rhombohedral TiMoC (space group R3m, #160), S substituting for C (SC) (site 2 of 2), 1-in-8 replacement by r2SCAN+SOC (remark: doubtful: it includes the strain energy of another functional's geometry) -> ΔE_sub 0.6 eV
La2Ni2Ag (space group P4/mbm) by DFT (PBEsol) -> lowest zone-centre optic mode frequency (negative when imaginary) 53.62 cm-1
monoclinic Ag₃PtF₇ (space group Cm, #8), neutral Pt on the Ag site (PtAg) (8-fold site), 33-atom simulation cell by LC-ωPBE -> theoretical energy gap between occupied and unoccupied states 5.955 eV, total spin moment m_s of the cell 1 μ_B, largest on-site spin moment 0.495 μ_B
tetragonal SrPdSb (space group I4₁md, #109), (100) surface plane, 11.2 Å thin film by r2SCAN meta-GGA -> surface energy per unit area 0.9 J/m2
tetragonal Mg₅Au₃ (space group I4/mcm, #140) by HSE06 hybrid DFT -> theoretical E_gap 0.0 eV
cubic V (vanadium) (space group Pm3̄n, #223), (001) surface plane, 4.1 Å thin film by DFT (PBEsol) -> E_vac − E_F 4.4 eV [measured: V (Im-3m): work function 4.3 eV (bulk)]
tetragonal TaWMoSi₆ (space group I4mm, #107), (110) surface plane, 9.1 Å thin film by HSE06 hybrid DFT -> E_vac − E_F 4.3 eV
rhombohedral Hf₂WTiC₄ (space group R3m, #160), (112̄0) surface plane, 6.3 Å thin film by r2SCAN meta-GGA -> surface energy per unit area 3.3 J/m2
tetragonal Nb₄Ir₅ (space group I4/mmm, #139) by DFT (PBEsol) -> atomic volume 16 Å3/atom
rhombohedral AgNO₃ (silver(I) nitrate) (space group R3̄c, #167), Cu substituting for Ag (CuAg), 1-in-6 replacement by MACE-MPA-0+D3(BJ) (machine-learned potential) -> ΔE_sub 0.1 eV
A15 Nb₃In, vanadium substituting for In, 25% V doping by r2SCAN meta-GGA -> density of states N(E) averaged over approximately E_F ± 0.4 eV 1.019 states/eV per atom
Ag3Cu2InSn2 (space group Pm), Cd substituting for Ag (next to 2 Ag, 4 Cu, 2 In and 3 Sn), 1 in 12 by r2SCAN meta-GGA -> density of states N(E) averaged over approximately E_F ± 0.4 eV 0.309 states/eV per atom
hexagonal Ta₂PtAl₃ (space group P6₃/mmc, #194), (101̄0) surface plane, 8.9 Å thin film by r2SCAN meta-GGA -> surface energy per unit area 2.2 J/m2
rhombohedral RbScTl₂Cl₆ (space group R3, #146) by DFT (PBEsol) -> static dielectric constant κ 9
cubic CsNa₂Bi (space group Fm3̄m, #225) by DFT-LDA -> atomic volume 32 Å3/atom
tetragonal TiIr₂In (space group P4/mmm, #123) by r2SCAN meta-GGA -> E_form -0.6 eV per atom
orthorhombic Ir₂Si (space group Pnma, #62), (100) surface plane, 13.1 Å thin film by HSE06 hybrid DFT (remark: doubtful: it includes the strain energy of another functional's geometry) -> surface energy per unit area 2.7 J/m2
orthorhombic Co₃Pt₃Ni₂ (space group Immm, #71), (010) surface plane, 9.3 Å thin film by EAM (force field) -> surface energy per unit area 2.5 J/m2
Au2PdSn (space group I-4m2) by HSE06 hybrid DFT -> density of states N(E) averaged over approximately E_F ± 0.4 eV 0.361 states/eV per atom
hexagonal InGaO₃ (space group P6₃/mmc, #194), Ni substituting for In (NiIn), 1-in-6 replacement by DFT (PBEsol) -> total spin moment m_s of the cell 1 μ_B, largest on-site spin moment 0.744 μ_B
trigonal Sc₄Ga₂CN (space group P3̄m1, #164), neutral vacancy on the N sublattice (VN), vs. pure elements, 32 atoms/cell by DFT (PBEsol) -> defect formation energy 4.6 eV
monoclinic MgRuO₄ (space group P2₁/c, #14), (001) surface plane, 5.0 Å thin film by HSE12s -> theoretical smallest direct gap 1.630 eV
monoclinic AgAu₇CuSn₂ (space group Cm, #8) by HSEsol -> theoretical E_gap 0.0 eV
NiAs-type TiSe (space group P63/mmc), Sn substituting for Ti, 1 in 18 by r2SCAN meta-GGA -> a-axis lattice constant 3.491 Å, unit-cell parameter c 6.770 Å, mean dopant-site bond length (CN = 6) 2.768 Å, relative change in volume per atom 4.136 %